Simulation summary

We ran DFT-r2SCAN on Sc5Al (Cmmm) and found that its number of 3d electrons per scandium atom in filled states is 1.9, its DOS-weighted average of E − E_F over occupied Sc 3d states is -1.03 eV, its number of 3p electrons per aluminum atom in filled states is 2.8 and its DOS-weighted average of E − E_F over occupied Al 3p states is -1.84 eV. We ran DFT-r2SCAN on Co2RuGaC (P4/mmm) and found that its number of 4p electrons per gallium atom in filled states is 2.3, its DOS-weighted average of E − E_F over occupied Ga 4p states is -4.18 eV, its number of 2p electrons per carbon atom in filled states is 3.3 and its DOS-weighted average of E − E_F over occupied C 2p states is -6.15 eV. We ran DFT-r2SCAN on Rh2AuZn9 (P4/mmm) and found that its number of 4d electrons per rhodium atom in filled states is 8.9, its DOS-weighted average of E − E_F over occupied Rh 4d states is -2.54 eV, its number of 5d electrons per gold atom in filled states is 9.8, its DOS-weighted average of E − E_F over occupied Au 5d states is -5.46 eV, its number of 3d electrons per zinc atom in filled states is 10 and its DOS-weighted average of E − E_F over occupied Zn 3d states is -7.81 eV. We ran DFT-r2SCAN on Ca2La2Co (P4/mmm) and found that its number of 5d electrons per lanthanum atom in filled states is 2.5, its DOS-weighted average of E − E_F over occupied La 5d states is -1.37 eV, its number of 4f electrons per lanthanum atom in filled states is 0.2, its DOS-weighted average of E − E_F over occupied La 4f states is -1.16 eV, its number of 3d electrons per cobalt atom in filled states is 8.0 and its DOS-weighted average of E − E_F over occupied Co 3d states is -1.62 eV. We ran r2SCAN+rVV10 on C22H30N2O12 (P-1) and found that its number of 2p electrons per carbon atom in filled states is 2.6, its band center ε_2p − E_VBM of occupied C states is -5.23 eV, its number of 1s electrons per hydrogen atom in filled states is 0.6, its band center ε_1s − E_VBM of occupied H states is -6.08 eV, its number of 2p electrons per oxygen atom in filled states is 4.8 and its band center ε_2p − E_VBM of occupied O states is -3.82 eV. When Mn3Zn (P4/mmm) is calculated with DFT-r2SCAN, the number of 3d electrons per manganese atom in filled states is 5.6, the DOS-weighted average of E − E_F over occupied Mn 3d states is -3.47 eV, the number of 3d electrons per zinc atom in filled states is 9.9 and the DOS-weighted average of E − E_F over occupied Zn 3d states is -7.58 eV. When Y2RhGeSi (C2/m) is calculated with DFT-r2SCAN, the number of 4d electrons per yttrium atom in filled states is 2.1, the DOS-weighted average of E − E_F over occupied Y 4d states is -2.35 eV, the number of 4d electrons per rhodium atom in filled states is 8.4, the DOS-weighted average of E − E_F over occupied Rh 4d states is -2.99 eV, the number of 4s electrons per germanium atom in filled states is 1.3 and the DOS-weighted average of E − E_F over occupied Ge 4s states is -8.71 eV. When Sr2Cu4AlGe3 (P-4m2) is calculated with DFT-r2SCAN, the number of 4p electrons per germanium atom in filled states is 3.5 and the DOS-weighted average of E − E_F over occupied Ge 4p states is -2.70 eV. When Ba3Rh2ZrO9 (P6_3/mmc) is calculated with DFT-r2SCAN, the number of 2p electrons per oxygen atom in filled states is 5.0 and the DOS-weighted average of E − E_F over occupied O 2p states is -3.25 eV. When Co4Ga3Ge (P4/mmm) is calculated with DFT-r2SCAN, the number of 3d electrons per cobalt atom in filled states is 8.0, the DOS-weighted average of E − E_F over occupied Co 3d states is -1.88 eV, the number of 4s electrons per gallium atom in filled states is 1.0, the DOS-weighted average of E − E_F over occupied Ga 4s states is -7.83 eV, the number of 4p electrons per gallium atom in filled states is 2.4 and the DOS-weighted average of E − E_F over occupied Ga 4p states is -4.68 eV. When AcTeCl (P4/nmm) is calculated with r2SCAN+rVV10, the number of 6d electrons per actinium atom in filled states is 1.8, the number of 5f electrons per actinium atom in filled states is 0.4, the band center ε_5f − E_VBM of occupied Ac states is -2.87 eV, the number of 5s electrons per tellurium atom in filled states is 1.6, the band center ε_5s − E_VBM of occupied Te states is -9.86 eV and the number of 5p electrons per tellurium atom in filled states is 4.5. When RhIr2 (P4/mmm) is calculated with DFT-r2SCAN, the number of 4d electrons per rhodium atom in filled states is 8.1, the DOS-weighted average of E − E_F over occupied Rh 4d states is -3.37 eV, the number of 5d electrons per iridium atom in filled states is 7.8 and the DOS-weighted average of E − E_F over occupied Ir 5d states is -3.87 eV. We ran r2SCAN+U on LiCaVF6 (P312) and found that its number of 3d electrons per vanadium atom in filled states is 2.9, its band center ε_3d − E_VBM of occupied V states is -2.38 eV, its number of 2p electrons per fluorine atom in filled states is 5.7 and its band center ε_2p − E_VBM of occupied F states is -4.70 eV. When FeAm3O6 (Cmc2_1) is calculated with r2SCAN+U, the number of 2p electrons per oxygen atom in filled states is 4.8 and the band center ε_2p − E_VBM of occupied O states is -4.31 eV. We ran DFT-r2SCAN on goosecreekite (CaAl2Si6O16·5H2O) and found that its number of 2p electrons per oxygen atom in filled states is 5.2 and its band center ε_2p − E_VBM of occupied O states is -2.56 eV. We ran r2SCAN+U+rVV10 on WH2Br6 (C2/c) and found that its number of 5d electrons per tungsten atom in filled states is 4.4, its band center ε_5d − E_VBM of occupied W states is -3.38 eV, its number of 1s electrons per hydrogen atom in filled states is 0.5, its band center ε_1s − E_VBM of occupied H states is -5.30 eV, its number of 4p electrons per bromine atom in filled states is 5.3 and its band center ε_4p − E_VBM of occupied Br states is -2.38 eV. We ran DFT-r2SCAN on Ti3MnRh2Ga3 (P-62m) and found that its number of 4s electrons per gallium atom in filled states is 1.1, its DOS-weighted average of E − E_F over occupied Ga 4s states is -7.40 eV, its number of 4p electrons per gallium atom in filled states is 2.4 and its DOS-weighted average of E − E_F over occupied Ga 4p states is -3.41 eV. When KSb2O4(PO4) (C2/c) is calculated with DFT-r2SCAN, the number of 3p electrons per phosphorus atom in filled states is 1.1, the band center ε_3p − E_VBM of occupied P states is -5.50 eV, the number of 2p electrons per oxygen atom in filled states is 5.1 and the band center ε_2p − E_VBM of occupied O states is -2.48 eV. We ran DFT-r2SCAN on MgAg4In (C2/m) and found that its number of 4d electrons per silver atom in filled states is 9.8, its DOS-weighted average of E − E_F over occupied Ag 4d states is -5.17 eV, its number of 5s electrons per indium atom in filled states is 1.4, its DOS-weighted average of E − E_F over occupied In 5s states is -6.10 eV, its number of 5p electrons per indium atom in filled states is 3.0 and its DOS-weighted average of E − E_F over occupied In 5p states is -3.16 eV. When MnInZrTe3 (Cmcm) is calculated with r2SCAN+rVV10, the number of 3d electrons per manganese atom in filled states is 5.5, the DOS-weighted average of E − E_F over occupied Mn 3d states is -3.41 eV, the number of 5s electrons per indium atom in filled states is 1.8, the DOS-weighted average of E − E_F over occupied In 5s states is -4.10 eV, the number of 5p electrons per indium atom in filled states is 1.2 and the number of 4d electrons per zirconium atom in filled states is 3.0. When BiIn2CrO6 (R3) is calculated with r2SCAN+U, the number of 5p electrons per indium atom in filled states is 0.7, the band center ε_5p − E_VBM of occupied In states is -4.07 eV, the number of 3d electrons per chromium atom in filled states is 4.1, the band center ε_3d − E_VBM of occupied Cr states is -2.12 eV, the number of 2p electrons per oxygen atom in filled states is 5.0 and the band center ε_2p − E_VBM of occupied O states is -3.12 eV. We ran DFT-r2SCAN on Sr2Ag4ZnAl3 (P-4m2) and found that its number of 4d electrons per silver atom in filled states is 9.8, its DOS-weighted average of E − E_F over occupied Ag 4d states is -5.42 eV, its number of 3d electrons per zinc atom in filled states is 10, its DOS-weighted average of E − E_F over occupied Zn 3d states is -7.52 eV, its number of 3p electrons per aluminum atom in filled states is 2.8 and its DOS-weighted average of E − E_F over occupied Al 3p states is -2.23 eV. When CaMgZn2Al (I-4m2) is calculated with DFT-r2SCAN, the number of 3d electrons per zinc atom in filled states is 10, the DOS-weighted average of E − E_F over occupied Zn 3d states is -7.41 eV, the number of 3p electrons per aluminum atom in filled states is 3.5 and the DOS-weighted average of E − E_F over occupied Al 3p states is -2.33 eV. When La3Pd2Al4 (C2/m) is calculated with DFT-r2SCAN, the number of 5d electrons per lanthanum atom in filled states is 2.2, the DOS-weighted average of E − E_F over occupied La 5d states is -1.85 eV, the number of 4f electrons per lanthanum atom in filled states is 0.1, the DOS-weighted average of E − E_F over occupied La 4f states is -1.42 eV, the number of 4d electrons per palladium atom in filled states is 9.3 and the DOS-weighted average of E − E_F over occupied Pd 4d states is -3.62 eV. When AgAsTeO6 (P-31c) is calculated with DFT-r2SCAN, the number of 5s electrons per tellurium atom in filled states is 0.8, the band center ε_5s − E_VBM of occupied Te states is -11.35 eV, the number of 5p electrons per tellurium atom in filled states is 1.3, the band center ε_5p − E_VBM of occupied Te states is -6.92 eV, the number of 2p electrons per oxygen atom in filled states is 4.9 and the band center ε_2p − E_VBM of occupied O states is -4.15 eV. We ran DFT-r2SCAN on CaCu6Ga2 (P4/mmm) and found that its number of 3d electrons per copper atom in filled states is 9.8, its DOS-weighted average of E − E_F over occupied Cu 3d states is -3.06 eV, its number of 4s electrons per gallium atom in filled states is 1.3, its DOS-weighted average of E − E_F over occupied Ga 4s states is -6.79 eV, its number of 4p electrons per gallium atom in filled states is 2.9 and its DOS-weighted average of E − E_F over occupied Ga 4p states is -2.77 eV. We ran DFT-r2SCAN on NiPd4In5 (P4/mmm) and found that its number of 5p electrons per indium atom in filled states is 2.1 and its DOS-weighted average of E − E_F over occupied In 5p states is -3.97 eV. When Ca4U2O9 (P-3c1) is calculated with r2SCAN+U, the number of 6d electrons per uranium atom in filled states is 1.7, the band center ε_6d − E_VBM of occupied U states is -3.73 eV, the number of 5f electrons per uranium atom in filled states is 2.5, the band center ε_5f − E_VBM of occupied U states is -1.56 eV, the number of 2p electrons per oxygen atom in filled states is 4.9 and the band center ε_2p − E_VBM of occupied O states is -2.71 eV. We ran r2SCAN+U on Np2AmO6 (P-3m1) and found that its number of 5f electrons per americium atom in filled states is 6.0, its DOS-weighted average of E − E_F over occupied Am 5f states is -1.36 eV, its number of 2p electrons per oxygen atom in filled states is 4.7 and its DOS-weighted average of E − E_F over occupied O 2p states is -3.52 eV. When Pb3MgCl8 (R-3m) is calculated with r2SCAN+rVV10, the number of 6s electrons per lead atom in filled states is 2.0, the band center ε_6s − E_VBM of occupied Pb states is -5.88 eV, the number of 6p electrons per lead atom in filled states is 1.2, the number of 3p electrons per chlorine atom in filled states is 5.5 and the band center ε_3p − E_VBM of occupied Cl states is -1.89 eV. When C14H10CuI2O5 (P-1) is calculated with r2SCAN+rVV10, the number of 2p electrons per oxygen atom in filled states is 4.8, the band center ε_2p − E_VBM of occupied O states is -4.30 eV, the number of 5p electrons per iodine atom in filled states is 4.9 and the band center ε_5p − E_VBM of occupied I states is -1.42 eV. We ran DFT-r2SCAN on VSn2 (Fddd) and found that its number of 3d electrons per vanadium atom in filled states is 4.0, its DOS-weighted average of E − E_F over occupied V 3d states is -1.60 eV, its number of 5s electrons per tin atom in filled states is 1.5, its DOS-weighted average of E − E_F over occupied Sn 5s states is -7.20 eV, its number of 5p electrons per tin atom in filled states is 2.6 and its DOS-weighted average of E − E_F over occupied Sn 5p states is -3.24 eV.